r2SCAN gives an O atom (bonded to 2 In and 1 Ga at 1.80 to 2.10 Å) in am-InGaZnO4 (defect-free, quenched sample 5) (remark: such values missed their lab check; a learned potential made the glass) a ¹⁷O NMR quadrupolar coupling parameter C_Q of 5.18 MHz and a quadrupole asymmetry parameter η of 0.48. LAK + Landauer transport predicts that the Σ7 (321)[-111] symmetric tilt grain boundary in CsCl-type RhAl (remark: the same calculation in r2SCAN missed its lab check on pure metals' clean boundaries) has an areal resistance of 3.33 fΩ m², a 1 − T̄ (T̄ = mean electron transmission probability) of 57.8 % and a Landauer G/A of 0.1733 ×10¹⁵ S/m². HSE06 ΔSCF on r2SCAN+rVV10 geometries predicts that a C atom (bonded to H and 2 C, and to Si of the surface) of intact adsorbed acetylacetone (enol) on bare β-Si3N4(0001) (coverage 0.67 per nm²) (remark: its lab check passed, but had no case like this; the surface is metastable, as it has a lower form; at best metastable, as a reacted form is lower) has a C 1s binding energy (referenced to the vacuum level of the adsorbate-free surface, calibrated to one measured line) of 291.02 eV. a collision-limit estimate on ωB97M-V//PBE0-D3(BJ) predicts that the gas-phase reaction MoMe5 → MoMe4 + Me (remark: not checked against measurements) has a log10 of the upper limit to the high-pressure-limit rate constant (s⁻¹) at 200 °C of 4.2, a log10 of the upper limit to the high-pressure-limit rate constant (s⁻¹) at 300 °C of 6.6 and a log10 of the upper limit to the high-pressure-limit rate constant (s⁻¹) at 400 °C of 8.3.